{"compound": "Ga6AlAs4Sb3", "space_group": "P1", "system": "Sn substituting for As (site 2 of 4), 1 in 8", "method": "SevenNet-0+D3(BJ) (machine-learned potential)", "energy of substitution [eV]": 0.83}
{"compound": "Al2Si2S5O", "space_group": "Cm", "method": "BEEF-vdW", "ΔE_mix vs. P-31m AlSiO3 and P-31m AlSiS3 [meV/atom]": 66.75}
{"compound": "LaSc2NO2", "space_group": "P-3m1", "system": "(11-20)-oriented surface, 4.8 Å film", "method": "hybrid DFT (HSE06)", "calculated band gap [eV]": 0.00}
{"compound": "Ca2SnTe3", "space_group": "P-3m1", "system": "(11-20)-oriented surface, 13.4 Å film", "method": "MS1", "valence band maximum below the vacuum level [eV]": 4.31}
{"compound": "Al3Ga5C6", "space_group": "Pm", "method": "DFT-PBEsol", "remark": "doubtful: it relaxed to a cell whose proportions differ from the given one's by over 8%", "optical reflectance for 589 nm light [%]": 32.34, "refractive index at 589 nm": 3.632, "optical constant k at λ = 589 nm": 0.132, "refractive index at 193 nm": 2.504, "optical constant k at λ = 193 nm": 2.406}
{"compound": "RbNaZnS2", "space_group": "C2/c", "system": "(001)-oriented surface, 10.6 Å film", "method": "DFT (r2SCAN)", "surface energy [J m⁻²]": 0.33}
{"compound": "HfZr4Se7Te3", "space_group": "P3m1", "method": "optB88-vdW", "density of states within about 0.4 eV of the Fermi energy [states/eV per atom]": 0.234}
{"compound": "SnS2 (stannic sulfide)", "space_group": "Fd-3m", "method": "WC", "atomic volume [Å³/atom]": 23.2}
{"compound": "Fe2CoPt3", "space_group": "P2/m", "method": "SevenNet-0 (machine-learned potential)", "formation enthalpy [eV atom⁻¹]": -0.14}
{"compound": "Sr2AgBi", "space_group": "Fm-3m", "system": "neutral V_{Sr}, 32-atom cell, from the pure elements", "method": "DFT-PBEsol", "ΔEf [eV]": 2.11}
{"compound": "Sr2FePbO6", "space_group": "P2_1/c", "system": "neutral H_{i}, 40-atom cell", "method": "DFT (r2SCAN)", "remark": "not the ground state", "density of states within about 0.4 eV of the Fermi energy [states/eV per atom]": 0.103, "spin polarization near EF [%]": 91.08, "net μ_spin per cell [μB]": 17, "highest spin moment of any atom [μB]": 3.693}
{"compound": "MgRuCoGe", "space_group": "F-43m", "system": "(110)-oriented surface, 18.8 Å film", "method": "hybrid DFT (HSE06)", "remark": "doubtful: it includes the strain energy of another functional's geometry", "surface energy [J m⁻²]": 1.86}
{"compound": "ordered Mg0.5Cd0.5S", "space_group": "R3m", "system": "neutral V_{Cd} (site 1 of 2), 32-atom cell, from the pure elements", "method": "DFT (r2SCAN)", "ΔEf [eV]": 4.57}
{"compound": "Sr3Rh7Cu2", "space_group": "C2/m", "system": "neutral V_{Rh} (7-fold site), 36-atom cell", "method": "DFT (r2SCAN)", "avg. 1NN radial relaxation around the defect (+ outward, − inward) [Å]": 0.043, "max. displacement of host atoms [Å]": 0.133}
{"compound": "Hf5Ti2C7", "space_group": "P-1", "method": "DFT (LDA)", "density of states within about 0.4 eV of the Fermi energy [states/eV per atom]": 0.160}
{"compound": "SrAgTaS4", "space_group": "P2_1/m", "system": "(100)-oriented surface, 11.8 Å film", "method": "r2SCAN+D3(BJ)-ATM+SOC", "electron affinity (EA) [eV]": 4.01}
{"compound": "Pb3S2Se", "space_group": "P2_1/m", "system": "(010)-oriented surface, 8.4 Å film", "method": "hybrid DFT (HSE06)", "valence band maximum below the vacuum level [eV]": 4.99}
{"compound": "HfRhAs", "space_group": "Pnma", "system": "(010)-oriented surface, 7.8 Å film", "method": "optB86b-vdW", "workfunction [eV]": 4.50}
{"compound": "ScInAlN3", "space_group": "C2/c", "method": "DFT-PBEsol", "lowest ω_opt(Γ) (< 0 if imaginary) [cm^-1]": 43.41}
{"compound": "ordered Hg0.5Zn0.5Te", "space_group": "Pmn2_1", "system": "(100)-oriented surface, 8.9 Å film", "method": "DFT-PBEsol", "valence band maximum below the vacuum level [eV]": 5.05}
{"compound": "W3MoCu2Al10", "space_group": "P4/mmm", "system": "neutral C_{i}, 32-atom cell, from the pure elements", "method": "DFT (r2SCAN)", "ΔEf [eV]": 1.12}
{"compound": "Ba2Sr3Ta4O15", "space_group": "P3m1", "method": "hybrid DFT (HSE06)", "theoretical density [g/cm3]": 7.544, "average distance from each atom to its closest neighbor [Å]": 2.066, "a [Å]": 5.714, "c-axis length [Å]": 11.69, "average distance between Ba and its 9 nearest neighbours [Å]": 2.825, "average distance between Sr and its 9 nearest neighbours [Å]": 2.779}
{"compound": "Ti8Co3Ni", "space_group": "C2/m", "method": "hybrid DFT (HSE06)", "remark": "doubtful", "formation enthalpy [eV atom⁻¹]": -0.32}
{"compound": "RuNi3Cu2", "space_group": "P3m1", "method": "DFT (r2SCAN)", "net magnetic moment μ [μB per atom]": 0.37}